Calculated properties

[rVV10] orthorhombic SnO (Pmn2₁, no. 31), -1% biaxial strain in the (010) plane: calculated smallest direct gap = 1.978 eV; vs experiment: unstrained SnO (P4/nmm): smallest direct gap 2.27 eV